First-principles data

* La2Ir3AgAs4 in P-4m2: r2SCAN principal EFG component V$_{zz}$ at the La site 2.79 ×10²¹ V/m², EFG asymmetry parameter η at the La site 0.16, La NQCC (absolute value) 13.9 MHz, highest La NQR frequency 2.97 MHz, principal EFG component V$_{zz}$ at the Ag site 1.55 ×10²¹ V/m², EFG asymmetry parameter η at the Ag site 0.00
* ZnSbBO5 in C2/c: r2SCAN principal EFG component V$_{zz}$ at the Zn site 12.5 ×10²¹ V/m², EFG asymmetry parameter η at the Zn site 0.90, Zn NQCC (absolute value) 36.8 MHz, highest Zn NQR frequency 9.89 MHz, principal EFG component V$_{zz}$ at the Sb site -5.79 ×10²¹ V/m², EFG asymmetry parameter η at the Sb site 0.88
* CaFeBN in P4/nmm: r2SCAN principal EFG component V$_{zz}$ at the B site -2.60 ×10²¹ V/m², EFG asymmetry parameter η at the B site 0.00, B NQCC (absolute value) 2.55 MHz, highest B NQR frequency 1.28 MHz, principal EFG component V$_{zz}$ at the N site -2.85 ×10²¹ V/m², EFG asymmetry parameter η at the N site 0.00
* La$_2$Pd$_3$Ag in Pnma, orthorhombic: r2SCAN principal EFG component V$_{zz}$ at the Ag site 2.54 ×10²¹ V/m², EFG asymmetry parameter η at the Ag site 0.90
* Rb$_2$Rh(IO$_3$)$_6$ in R$\bar{3}$, rhombohedral: r2SCAN principal EFG component V$_{zz}$ at the Rb site 4.43 ×10²¹ V/m², EFG asymmetry parameter η at the Rb site 0.00, Rb NQCC (absolute value) 14.3 MHz, highest Rb NQR frequency 7.15 MHz, principal EFG component V$_{zz}$ at the Rh site 18.7 ×10²¹ V/m², EFG asymmetry parameter η at the Rh site 0.00
* Cs2(PF6)I in R-3m: r2SCAN principal EFG component V$_{zz}$ at the I site -2.72 ×10²¹ V/m², EFG asymmetry parameter η at the I site 0.00, I NQCC (absolute value) 45.2 MHz, highest I NQR frequency 13.6 MHz
* ZnGe(SO$_4$)$_3$ in R3c, rhombohedral: r2SCAN principal EFG component V$_{zz}$ at the Zn site -1.42 ×10²¹ V/m², EFG asymmetry parameter η at the Zn site 0.00, Zn NQCC (absolute value) 4.18 MHz, highest Zn NQR frequency 1.25 MHz, principal EFG component V$_{zz}$ at the Ge site -0.94 ×10²¹ V/m², EFG asymmetry parameter η at the Ge site 0.00
* FrBiMgTe3 in P21/m: r²SCAN+rVV10 principal EFG component V$_{zz}$ at the Fr site -9.13 ×10²¹ V/m², EFG asymmetry parameter η at the Fr site 0.82, principal EFG component V$_{zz}$ at the Bi site -8.90 ×10²¹ V/m², EFG asymmetry parameter η at the Bi site 0.02, Bi NQCC (absolute value) 90.8 MHz, highest Bi NQR frequency 15.1 MHz
* La$_2$MnNi$_3$As$_4$ in P$\bar{4}$m2, tetragonal: r2SCAN principal EFG component V$_{zz}$ at the La site -0.58 ×10²¹ V/m², EFG asymmetry parameter η at the La site 0.13, La NQCC (absolute value) 2.90 MHz, highest La NQR frequency 0.619 MHz, principal EFG component V$_{zz}$ at the Mn site 0.34 ×10²¹ V/m², EFG asymmetry parameter η at the Mn site 0.00
* iron arsenide (FeAs) in P6$_3$/mmc, hexagonal: r2SCAN principal EFG component V$_{zz}$ at the Fe site -2.60 ×10²¹ V/m², EFG asymmetry parameter η at the Fe site 0.30, principal EFG component V$_{zz}$ at the As site 5.13 ×10²¹ V/m², EFG asymmetry parameter η at the As site 0.95, As NQCC (absolute value) 38.6 MHz, highest As NQR frequency 22.0 MHz
* RbPbMn$_2$Cl$_8$ in P$\bar{3}$, trigonal: r²SCAN+U+rVV10 principal EFG component V$_{zz}$ at the Rb site 1.42 ×10²¹ V/m², EFG asymmetry parameter η at the Rb site 0.00, Rb NQCC (absolute value) 4.60 MHz, highest Rb NQR frequency 2.30 MHz, principal EFG component V$_{zz}$ at the Pb site -5.17 ×10²¹ V/m², EFG asymmetry parameter η at the Pb site 0.00
* NiRh$_2$Ir in P4mm, tetragonal: r2SCAN principal EFG component V$_{zz}$ at the Ni site 2.20 ×10²¹ V/m², EFG asymmetry parameter η at the Ni site 0.00, Ni NQCC (absolute value) 8.62 MHz, highest Ni NQR frequency 4.31 MHz
* C$_4$H$_3$CuI$_2$N$_2$ in P2$_1$2$_1$2$_1$, orthorhombic: r²SCAN+rVV10 principal EFG component V$_{zz}$ at the Cu site -4.53 ×10²¹ V/m², EFG asymmetry parameter η at the Cu site 0.58, Cu NQCC (absolute value) 24.1 MHz, highest Cu NQR frequency 12.7 MHz
* V$_5$Cr$_4$Ru in P4/mmm, tetragonal: r2SCAN principal EFG component V$_{zz}$ at the Ru site -1.83 ×10²¹ V/m², EFG asymmetry parameter η at the Ru site 0.00, Ru NQCC (absolute value) 20.4 MHz, highest Ru NQR frequency 6.11 MHz
* LaCu$_6$P$_2$ in P4/mmm, tetragonal: r2SCAN principal EFG component V$_{zz}$ at the La site 0.90 ×10²¹ V/m², EFG asymmetry parameter η at the La site 0.00, La NQCC (absolute value) 4.50 MHz, highest La NQR frequency 0.965 MHz, principal EFG component V$_{zz}$ at the P site 5.64 ×10²¹ V/m², EFG asymmetry parameter η at the P site 0.00
* KNaCu$_2$Se$_2$ in P$\bar{3}$m1, trigonal: r2SCAN principal EFG component V$_{zz}$ at the K site -1.62 ×10²¹ V/m², EFG asymmetry parameter η at the K site 0.00, K NQCC (absolute value) 2.36 MHz, highest K NQR frequency 1.18 MHz, principal EFG component V$_{zz}$ at the Na site -0.147 ×10²¹ V/m², EFG asymmetry parameter η at the Na site 0.00